{"formula": "the aqueous oxidation of the In-As bond of In(OH)2(H2O)-AsH2 (a cluster model of InAs) by Cl2", "case": "3 further explicit waters, etchant at 1 mol/L, multistep oxidation", "xc": "r2SCAN-D4/SMD//B3LYP-D4", "remark": "this method missed its lab check; no saddle was found, so a constrained structure stands in for it; in ωB97M-V/SMD it lies below a neighboring minimum, so is no barrier from that side; includes the metal's uptake of water; the metal may hold too few waters", "Gibbs energy of the first transition state relative to the separated reactants (In-Cl forms, As-Cl forms and Cl-Cl breaks, 25 °C) [kJ/mol]": 0.5}
{"formula": "Sn interstitial in amorphous SiOCN with an H content of 11%", "case": "charge state 0, averaged over the lowest-energy site in each cell", "xc": "r2SCAN meta-GGA", "remark": "not checked against measurements; the glass is a bond-switching model", "solution energy relative to bulk Sn [eV]": 1.24, "solution energy (atomic Sn reference) [eV]": -1.89}
{"formula": "SiO₂/Si₃N₄ interface", "case": "Si atom (bonded to 4 N at 1.73 to 1.80 Å; 1.7 Å from the defect's centre; 3.8 Å into the amorphous Si3N4 from the interface) at an N dangling bond (backed by two Si) (charge +1; spin moment 2 μB; 4.5 Å into the amorphous Si3N4 from the interface) in a stack", "xc": "HSE06 ΔSCF", "remark": "atoms' shifts narrowly missed their lab check; one small model of the interface; the mean of any spin-split line; its carriers may lie in a trap of the stack's own; this charge may be bound only by the small cell; the frozen core made Si's shifts 12% too large in test molecules", "change in the same atom's Si 2p binding energy on introducing the defect [eV]": 0.05}
{"formula": "zincblende InP", "sg": "#216", "case": "antisite In on the P sublattice, charge -1, spin 1/2, about Cs symmetry, nucleus: P with 4 In at 2.56 to 2.57 Å, 4.26 Å from the atom with the most spin, mean of 2 alike", "xc": "DD-PBE0 on HSE06 geometries", "atomic spin population (Voronoi partitioning) [electrons]": 0.062}
{"formula": "ordered ZnSe₀.₂₅S₀.₇₅", "sg": "#215", "case": "Na interstitial defect, ordered alloy", "xc": "DD-RSH-CAM", "remark": "this charge state isn't settled", "nearest-neighbour distance dNN of Na (neighbour: Zn), charge +1 [Å]": 2.62, "nearest-neighbour distance dNN of Na (neighbour: S), charge -1 [Å]": 2.60}
{"formula": "Ir", "sg": "Fm-3m", "case": "randomly placed Ru atoms on Ir sites, 12.0 per 100 lattice sites", "xc": "LDA on PBEsol geometries", "g(EF), electronic density of states per atom at the Fermi level [states/(eV atom)]": 0.88}
{"formula": "W on Ga's site with added H near the interface of amorphous Al2O3 on β-Ga2O3(-201)", "case": "2.3 Å from interface 1 on the β-Ga₂O₃ side", "xc": "HSE06 hybrid DFT", "remark": "one site in one model", "total spin magnetisation in charge state 0 [μB]": 2, "maximum Hirshfeld spin moment on a single atom (W), charge state 0 [μB]": 1.58}
{"formula": "AlN (aluminum nitride)", "sg": "#186", "case": "substitutional V on the Al site at a mixed-type threading dislocation with b = a + c, b = 1/3⟨11-23⟩, line direction [0001], slip plane (1-100), lowest-energy core found, one defect every 10.0 Å along the line", "xc": "dielectric-dependent r2SCAN hybrid on r2SCAN geometries", "remark": "the same calculation in r2SCAN missed its lab check in Si; may not be converged with the cell's size", "Eb to the dislocation (q = 0, Eb > 0 attractive) [eV]": 1.04}
{"formula": "otherwise uncovered (10-10) surface of InN", "case": "reaction C2H5* + H* → C2H6(g) (recombinative desorption) at two top atoms that face each other across a trough (In-C2H5 and N-H), 1.61 nm² simulation cell", "xc": "transition-state theory on rev-vdW-DF2//r2SCAN+rVV10", "remark": "r2SCAN+rVV10 missed its lab check on barriers", "log10 of the rate constant in s⁻¹ from the start of the path at 400 °C": 2.2, "log10 of the rate constant in s⁻¹ from the start of the path at 550 °C": 4.2, "log10 of the rate constant in s⁻¹ from the start of the path at 700 °C": 5.5}
{"formula": "Sr,Nb co-doped antipolar orthorhombic Pbca ZrO₂ with 6.25% Sr and 12.5% Nb on the cation sites", "case": "stress-free, Zr₂₆Nb₄Sr₂O₆₄ SQS supercell, one configuration", "xc": "r2SCAN+rVV10", "O effective coordination number": 3.3, "average first-shell bond length of O [Å]": 2.132}
{"formula": "gas-phase dissociative ionization e⁻ + LaCl2(OtBu) → LaCl(OtBu) + Cl⁺ + 2 e⁻", "xc": "B2GP-PLYP-D3(BJ)//ωB97X-D3(BJ)", "remark": "not checked against measurements", "thermochemical reaction threshold ΔE(0 K) [eV]": 18.13}
{"formula": "gaseous WO2(NEt2)2", "case": "name: bis(diethylamido)dioxotungsten", "xc": "B2GP-PLYP-D3(BJ)//ωB97X-D3(BJ)", "remark": "not checked against measurements; spin-contaminated", "first vertical ionization energy [eV]": 8.10}